Computed values

formula  symmetry  case  theory  remark  result
beta-Tl2TeO3  -  Nb on the Te site (Nb_{Te}), at the allowed chemical potentials that minimize its formation energy  r2SCAN+rVV10 with HSE06 band edges  -  formation energy with Fermi level at valence band top (charge +1) -0.02 eV; formation energy with Fermi level at valence band top (charge 0) 2.03 eV; formation energy with Fermi level at valence band top (charge -1) 3.55 eV
Zr2CaTeO8  Cmmm  Nb on the Zr site (Nb_{Zr}), at the allowed chemical potentials that minimize its formation energy  r2SCAN with HSE06 band edges  -  formation energy with Fermi level at valence band top (charge +1) -1.94 eV; formation energy with Fermi level at valence band top (charge -1) 4.14 eV
V4Bi6CaO20  P-1  N on the O site (N_{O}), 2i site, fractional coordinates 0.06, 0.81, 0.42, growth regime where this defect forms most readily  r2SCAN with HSE06 band edges  -  formation energy with Fermi level at valence band top (charge +2) -0.13 eV
roquesite (InCuS2)  -  Mn on the Cu site (Mn_{Cu}), at the allowed chemical potentials that minimize its formation energy  r2SCAN with HSE06 band edges  further charges may be stable  formation energy with Fermi level at valence band top (charge +1) -0.55 eV
Ca3BN3  P4/mmm  B vacancy (V_{B}), at the allowed chemical potentials that minimize its formation energy  r2SCAN with HSE06 band edges  -  formation energy with Fermi level at valence band top (charge +1) 1.63 eV
NaVO2F2  P21  interstitial H, in the growth that favours it most  r2SCAN with HSE06 band edges  further charges may be stable  formation energy with Fermi level at valence band top (charge 0) 0.02 eV
AuOF  R-3  Cl on the O site (Cl_{O}), atomic chemical potentials pinned by the products of host decomposition  r2SCAN with HSE06 band edges  further charges may be stable  formation energy with Fermi level at valence band top (charge +1) 0.15 eV
RbTmO2  R-3m  interstitial Rb, in the growth that favours it most  r2SCAN with HSE06 band edges  -  formation energy with Fermi level at valence band top (charge +1) 1.56 eV; formation energy with Fermi level at valence band top (charge 0) 6.68 eV
BaGeOF4  Pbcm  Sb on Ge's site, in the growth that favours it most  r2SCAN with HSE06 band edges  -  formation energy with Fermi level at valence band top (charge 0) 1.53 eV
Ga2ZnO4  Imma  Al on the Zn site (Al_{Zn}), at the allowed chemical potentials that minimize its formation energy  r2SCAN with HSE06 band edges  further charges may be stable  formation energy with Fermi level at valence band top (charge 0) 0.49 eV
ZrO2  P42/nmc  W interstitial (W_{i}), at the allowed chemical potentials that minimize its formation energy  r2SCAN with HSE06 band edges  further charges may be stable  formation energy with Fermi level at valence band top (charge +6) -14.10 eV; formation energy with Fermi level at valence band top (charge +5) -11.27 eV; formation energy with Fermi level at valence band top (charge +4) -8.54 eV; formation energy with Fermi level at valence band top (charge +3) -5.53 eV; formation energy with Fermi level at valence band top (charge +2) -2.60 eV
VScTe2O8  P21/c  antisite vanadium on the Te sublattice, 4e site, x = 0.35, y = 0.74, z = 0.28, in the growth limit that most favours the defect  r2SCAN+rVV10 with HSE06 band edges  -  formation energy with Fermi level at valence band top (charge +1) -0.53 eV; formation energy with Fermi level at valence band top (charge 0) 1.53 eV; formation energy with Fermi level at valence band top (charge -1) 4.62 eV